| Crystal | Case | Functional | Remark | Result |
|---|---|---|---|---|
| α-cristobalite SiO2(101) with 4.9 single silanols per nm² | etch step (*O)3Si(OH) + HF(g) + H2O(g) → (*O)2SiF(OH) + *OH + H2O(g) (HF breaking the Si-O back bond, with H2O as the proton's relay), 1.63 nm² cell | transition-state theory on r²SCAN+rVV10 | this method missed its lab check on barriers; the products lie above the transition state | log10(k/s⁻¹) from the adsorbed state at 25 °C -6.7; log10(k/s⁻¹) from the adsorbed state at 250 °C 1.0; log10(k/s⁻¹) from the adsorbed state at 600 °C 5.1 |
| Si(001)-2x1:H | reaction H* + H* → H2(g) (recombinative desorption) at the two atoms of one dimer (Si-H and Si-H), 2.36 nm² supercell | transition-state theory on r²SCAN+rVV10 | this method missed its lab check on barriers | log10(k/s⁻¹) at 400 °C -6.2; log10(k/s⁻¹) at 600 °C -1.7; log10(k/s⁻¹) at 800 °C 1.1; log10(k/s⁻¹) at 1000 °C 3.1 |
| Si(110) surface with its remaining dangling bonds terminated by H | reaction SiH3* → SiH* + H2(g) (elimination from an adsorbed fragment; the group's H leaves with one of its own H atoms) at two bonded surface atoms (Ge-SiH3 and Ge-H), 1.25 nm² supercell | transition-state theory on RPBE//r²SCAN+rVV10 | not checked against measurements | log10(k/s⁻¹) at 400 °C -1.4; log10(k/s⁻¹) at 600 °C 2.0; log10(k/s⁻¹) at 800 °C 4.2; log10(k/s⁻¹) at 1000 °C 5.7 |